Computed values

Compound	Space group	System	Theory	Remark	Result
Al5 In3 Sb8	Cm, monoclinic	-	DFT-PBEsol	-	shortest Sb nearest-neighbour distance 2.648 angstrom; longest Sb–neighbour distance in the first coordination sphere 2.809 angstrom
S5 Ta1 V1	Pm, monoclinic	-	SCAN	-	net magnetic moment μ 0.01 μB per atom
Fe2 Se4 Zn1	Fd-3m, cubic	non-spin-polarized	DFT-PBEsol	doubtful	DOS near E<sub>F</sub> (about ±0.4 eV) 1.042 states/eV per atom
Zr3Ag4Ge2	P-62m	-2% biaxial strain in the (0001) plane	DFT (LDA)	-	computed energy gap 0.00 eV
GaAlN2	Pmc21	-	DFT (LDA)	-	m<sub>h</sub>* (harmonic average over directions) 0.607 m_e
SrCaGe	Pnma	-	DFT-PBEsol	-	computed lowest direct bandgap 0.397 eV
Bi2RuAlO6	P4/mmm	-	PBEsol+U	-	mean atomic volume 11.3 Å^3/atom
Al5P4As	I-4	-	LDA (VWN)	-	computed energy gap 1.43 eV
InGaP2	P3m1	+4.5% biaxial strain in the (0001) plane, other dimensions held	DFT-PBE	-	minimum optical phonon frequency ω<sub>min</sub> at the Γ point (imaginary modes negative) 50.07 1/cm
zinc diselenide	P6<sub>3</sub>/mmc, hexagonal	-	PET-OMat-S (machine-learned potential)	doubtful: it includes the strain energy of another functional's geometry	total energy with respect to the pyrite-type structure 273.0 meV per atom
S3 Te1 Zn4	Cm, monoclinic	at p = 4 GPa	DFT-PBE	-	mean atomic volume 21.1 Å^3/atom
Ge1 S1 Se1 Sn1	-	nanosheet, uniaxial ε = -1% along the shortest lattice translation	WC	-	VBM depth below vacuum 4.60 eV
Mg1 Pb4 S1 Se4	I4mm, tetragonal	biaxial ε<sub>∥</sub> = +2.4%, (110) plane	MACE-MPA-0 (machine-learned potential)	-	mean atomic volume 29.4 Å^3/atom
C1 Mg8 Ni4	Fd-3m, cubic	-	DFT-PBE	-	net magnetic moment μ 0.00 μB per atom
K2 Nb1 O6 Ta1	Fm-3m, cubic	-	r²SCAN+rVV10	-	computed lowest direct bandgap 2.250 eV
arsenic	R-3m, rhombohedral	-	DFT-PBE	-	DOS near E<sub>F</sub> (about ±0.2 eV) 0.440 states/eV per atom; avg. Fermi velocity v<sub>F</sub> 15.73 10⁵ m/s